Calculated properties

a-HfO2 (6.7 OH/nm²), reaction MoCp2H2 → MoH(C5H5)2* + H* (MoCp2H2 = bis(cyclopentadienyl)dihydridomolybdenum), 1.19 nm² cell by r2SCAN+rVV10 (remark: this method missed its lab check on barriers; from a constrained structure, not a true saddle; one patch of a glass that a learned potential made) -> activation energy Ea referenced to the adsorbed state 2.50 eV, energy of the transition state with respect to the separated reactants 1.15 eV
amorphous SiO2 with 4.1 OH per nm², bis(ethylcyclopentadienyl)ruthenium adsorbed on a full inhibitor layer of phenylphosphonic acid (bound by PhPO3H2 + OH* → PC6H6O3* + H2O; 3.4 per nm²), less one molecule per cell,, 1.45 nm² cell by optB88-vdW//r2SCAN+rVV10 (remark: not checked against measurements; one patch of a glass that a learned potential made; the slab has a lower form) -> E_ads of the molecule (negative = bound) -1.15 eV
bare TiN(100), H2 adsorbed on a full inhibitor layer of diethyl sulfide (bound by Et2S → C2H5S* + C2H5*; 2.2 per nm²), 1.78 nm² cell by optB88-vdW//r2SCAN+rVV10 (remark: r2SCAN+rVV10 missed its lab check on layers' densities and losses) -> E_ads of the molecule (negative = bound) -0.09 eV
clean (111) facet of Cu, reaction SiH3(NSi2H6) → SiH3* + NSi2H6* at a full inhibitor layer of butanethiol (bound by BuSH → C4H9S* + ½ H2; 6.1 per nm²), less one molecule per cell,, 1.48 nm² cell, gas at 10 Pa by transition-state theory on rev-vdW-DF2//r2SCAN+rVV10 (remark: not checked against measurements; from a constrained structure, not a true saddle; includes a rearrangement of the surface; other bonds change too; the inhibitors move aside, over an unknown barrier; the product can fall back, so it assumes a further step that takes 1 s; with estimated vibrations) -> lg(r_net / s⁻¹) per site, competing pathways excluded, T = 150 °C -30.9, lg(r_net / s⁻¹) per site, competing pathways excluded, T = 250 °C -27.9, lg(r_net / s⁻¹) per site, competing pathways excluded, T = 350 °C -25.8
clean (110) facet of W, reaction ZrCp(NMe2)3 → C11H22N3Zr* + H* (by C-H scission; ZrCp(NMe2)3 = (cyclopentadienyl)tris(dimethylamido)zirconium) at a full inhibitor layer of aniline (bound by aniline → C6H6N* + ½ H2; 2.7 per nm²), less one molecule per cell,, 1.48 nm² cell, gas at 10 Pa by transition-state theory on r2SCAN+rVV10 (remark: not checked against measurements; assumes that the H is carried off; with estimated vibrations) -> lg(r_net / s⁻¹) per site, competing pathways excluded, T = 150 °C 3.4, lg(r_net / s⁻¹) per site, competing pathways excluded, T = 250 °C 3.1, lg(r_net / s⁻¹) per site, competing pathways excluded, T = 350 °C 1.5
clean (0001) facet of Ru, tris(acetylacetonato)ruthenium adsorbed on a full inhibitor layer of aniline (bound by aniline → C6H6N* + ½ H2; 1.9 per nm²), less one molecule per cell,, 1.57 nm² cell, gas at 10 Pa by transition-state theory on rev-vdW-DF2//r2SCAN+rVV10 (remark: not checked against measurements; with estimated vibrations) -> log10 θ_mol,eq (fractional, non-reactive) at 250 °C 0.0